- tetragonal Ba4ZnAl (P4/mmm, No. 123): PBEsol (remark: doubtful) density of states within about 0.2 eV of the Fermi level 0.820 states/eV per atom
- tetragonal Rb2BeCdAs2 (P-4m2, No. 115): PBEsol+SOC (remark: doubtful: the gap is so narrow that the bands may be inverted) hole mass (harmonic mean over directions) 0.363 m_e
- trigonal Cd2ZnTe3 (P3m1, No. 156): PBEsol (remark: without LO-TO splitting) top optical phonon 180 cm⁻¹
- In4P2BiSb (P-4m2): PBEsol shear modulus (Hill average) 20.56 GPa, Young's modulus (Hill average) 54.24 GPa, elastic constant C11 80.46 GPa, elastic constant C12 29.93 GPa, elastic constant C13 39.34 GPa, elastic constant C33 70.59 GPa
- cubic Zr3Zn (Pm-3m, No. 221): HSE06 lowest optical phonon at the zone centre (negative if imaginary) 147.8 cm⁻¹
- Ba3Mn2O5 (Immm), on the lattice of Ba3Cu2O5: r2SCAN lowest optical phonon at the zone centre (negative if imaginary) 73.41 cm⁻¹
- hexagonal ScHf3Zr2 (P-62m, No. 189): PBEsol density of states within about 0.2 eV of the Fermi level 0.657 states/eV per atom, shear modulus (Hill average) 54.05 GPa, Young's modulus (Hill average) 137.2 GPa, elastic constant C11 173.6 GPa, elastic constant C12 54.79 GPa, elastic constant C13 63.37 GPa
- trigonal Ba2SrIn2 (P-3m1, No. 164): r2SCAN (remark: doubtful) resistivity from phonons at 300 K (in the basal plane) 103.9 μΩ cm, resistivity from phonons at 300 K (along c) 132.1 μΩ cm, electron-phonon coupling constant λ 0.324, electrons' mean free path at 300 K 5.234 nm